Task: estimate the r2SCAN result for Nb3VO8 in C2/m (remark: doubtful: two programs disagree under PBEsol).
Answer: VO2–NbO2 mixing energy (Cmcm endmembers as reference) -84.64 meV/atom